{"compound": "tungsten carbide", "space_group": "P-6m2, no. 187", "system": "vacancy-assisted bismuth migration, W-site substitutional–vacancy pair, vacancy also on the W site", "method": "RPBE on r2SCAN geometries", "remark": "not checked against measurements", "vacancy–solute binding energy, positive for attraction [eV]": 1.43}
{"compound": "titanium monosilicide", "space_group": "Pnma, no. 62", "system": "vacancy-assisted platinum migration, substituting for Si, with an Si vacancy partner, cell setting b < c < a", "method": "PBEsol on r2SCAN geometries", "remark": "not checked against measurements", "vacancy–solute binding energy, positive for attraction [eV]": 0.28}
{"compound": "niobium nitride Nb4N3", "space_group": "I4/mmm, no. 139", "system": "vacancy-assisted lithium migration, Nb-site substitutional–vacancy pair, vacancy also on the Nb site", "method": "RPBE on r2SCAN geometries", "remark": "not checked against measurements", "vacancy–solute binding energy, positive for attraction [eV]": -0.02}
{"compound": "nickel disilicide", "space_group": "Fm-3m, no. 225", "system": "vacancy-assisted platinum migration, Si-site substitutional–vacancy pair, vacancy also on the Si site", "method": "r2SCAN", "remark": "not checked against measurements; a lower, disordered structure isn't counted; may not be converged with the cell's size", "vacancy–solute binding energy, positive for attraction [eV]": -0.24}
{"compound": "zirconium disilicide", "space_group": "Cmcm, no. 63", "system": "vacancy-assisted nickel migration, Si-site substitution with a V_Si partner, c < a < b setting", "method": "PBEsol on r2SCAN geometries", "remark": "not checked against measurements", "vacancy–solute binding energy, positive for attraction [eV]": -0.35}
{"compound": "molybdenum disilicide", "space_group": "I4/mmm, no. 139", "system": "vacancy-assisted iridium migration, starting from an Ir_Si–V_Si pair, whose minimum-energy arrangement puts Ir on the Mo sublattice", "method": "optB86b-vdW on r2SCAN geometries", "remark": "not checked against measurements; may not be converged with the cell's size; the host rearranges differently round the pair and the lone vacancy", "vacancy–solute binding energy, positive for attraction [eV]": 1.14}
{"compound": "RuAl", "space_group": "Pm-3m", "system": "Rh migration by the vacancy mechanism, on Al's site, paired with a vacancy of Al", "method": "optB86b-vdW on r2SCAN geometries", "remark": "not checked against measurements; a lower, disordered structure isn't counted; the vacancy wasn't relaxed in its final electronic state; in the lowest pair an atom of Ru has filled the Al vacancy and left its own site empty", "vacancy–solute binding energy, positive for attraction [eV]": 0.80}
{"compound": "rhodium aluminide", "space_group": "Pm-3m, no. 221", "system": "vacancy-assisted copper migration, Al-site substitutional–vacancy pair, vacancy also on the Al site", "method": "r2SCAN", "remark": "not checked against measurements", "vacancy–solute binding energy, positive for attraction [eV]": -0.15}
{"compound": "NbSi2", "space_group": "P6222", "system": "Ni migration by the vacancy mechanism, on Si's site, paired with a vacancy of Si", "method": "r2SCAN", "remark": "not checked against measurements", "vacancy–solute binding energy, positive for attraction [eV]": 0.06}
{"compound": "Ta2N", "space_group": "P-31m", "system": "Ca migration by the vacancy mechanism, on Ta's site, paired with a vacancy of Ta", "method": "optB86b-vdW on r2SCAN geometries", "remark": "not checked against measurements", "vacancy–solute binding energy, positive for attraction [eV]": 0.23}
{"compound": "TaN", "space_group": "P-62m", "system": "Os migration by the vacancy mechanism, on Ta's site, paired with a vacancy of Ta", "method": "RPBE on r2SCAN geometries", "remark": "not checked against measurements; may not be converged with the cell's size", "vacancy–solute binding energy, positive for attraction [eV]": 0.26}
{"compound": "dinickel silicide", "space_group": "Pnma, no. 62", "system": "vacancy-assisted scandium migration, substitutional on the Ni site, paired with a Ni vacancy, b < a < c setting", "method": "optB86b-vdW on r2SCAN geometries", "remark": "not checked against measurements", "vacancy–solute binding energy, positive for attraction [eV]": 0.36}
{"compound": "niobium carbide", "space_group": "Fm-3m, no. 225", "system": "vacancy-assisted gallium migration, C-site substitutional–vacancy pair, vacancy also on the C site", "method": "PBEsol on r2SCAN geometries", "remark": "not checked against measurements; the ideal crystal is unstable in this method", "vacancy–solute binding energy, positive for attraction [eV]": -0.02}
{"compound": "hafnium nitride", "space_group": "Fm-3m, no. 225", "system": "vacancy-assisted scandium migration, Hf-site substitutional–vacancy pair, vacancy also on the Hf site", "method": "r2SCAN", "remark": "not checked against measurements", "vacancy–solute binding energy, positive for attraction [eV]": 0.00}
{"compound": "hafnium carbide", "space_group": "Fm-3m, no. 225", "system": "vacancy-assisted cadmium migration, C-site substitutional–vacancy pair, vacancy also on the C site", "method": "r2SCAN", "remark": "not checked against measurements", "vacancy–solute binding energy, positive for attraction [eV]": 0.15}
{"compound": "IrO2", "space_group": "P42/mnm", "system": "Co migration by the vacancy mechanism, on Ir's site, paired with a vacancy of Ir", "method": "optB86b-vdW on r2SCAN geometries", "remark": "not checked against measurements", "vacancy–solute binding energy, positive for attraction [eV]": 0.00}
{"compound": "PtAl2", "space_group": "Fm-3m", "system": "K migration by the vacancy mechanism, on Al's site, paired with a vacancy of Al", "method": "PBEsol on r2SCAN geometries", "remark": "not checked against measurements; the host rearranges differently round the pair and the lone vacancy", "vacancy–solute binding energy, positive for attraction [eV]": 1.61}
{"compound": "RuTi intermetallic", "space_group": "Pm-3m, no. 221", "system": "vacancy-assisted silicon migration, Ti-site substitutional–vacancy pair, vacancy also on the Ti site", "method": "optB86b-vdW on r2SCAN geometries", "remark": "not checked against measurements", "vacancy–solute binding energy, positive for attraction [eV]": -0.05}
{"compound": "rhodium silicide", "space_group": "Pnma, no. 62", "system": "vacancy-assisted magnesium migration, substitutional on the Si site, paired with a Si vacancy, b < a < c setting", "method": "r2SCAN", "remark": "not checked against measurements", "vacancy–solute binding energy, positive for attraction [eV]": 0.28}
{"compound": "Ru2Al3 intermetallic", "space_group": "I4/mmm, no. 139", "system": "vacancy-assisted vanadium migration, Ru-site substitutional–vacancy pair, vacancy also on the Ru site", "method": "optB86b-vdW on r2SCAN geometries", "remark": "not checked against measurements", "vacancy–solute binding energy, positive for attraction [eV]": 0.17}
{"compound": "W2C", "space_group": "P-31m", "system": "Ge migration by the vacancy mechanism, on W's site, paired with a vacancy of W", "method": "PBEsol on r2SCAN geometries", "remark": "not checked against measurements", "vacancy–solute binding energy, positive for attraction [eV]": 1.29}
{"compound": "IrAl intermetallic", "space_group": "Pm-3m, no. 221", "system": "vacancy-assisted germanium migration, Ir-site substitutional–vacancy pair, vacancy also on the Ir site", "method": "RPBE on r2SCAN geometries", "remark": "not checked against measurements", "vacancy–solute binding energy, positive for attraction [eV]": 0.02}
{"compound": "RuSi", "space_group": "Pm-3m", "system": "Al migration by the vacancy mechanism, on Ru's site, paired with a vacancy of Ru", "method": "optB86b-vdW on r2SCAN geometries", "remark": "not checked against measurements; may not be converged with the cell's size", "vacancy–solute binding energy, positive for attraction [eV]": 0.22}
{"compound": "Mo3Si", "space_group": "Pm-3n", "system": "In migration by the vacancy mechanism, on Mo's site, paired with a vacancy of Mo", "method": "optB86b-vdW on r2SCAN geometries", "remark": "not checked against measurements", "vacancy–solute binding energy, positive for attraction [eV]": 1.66}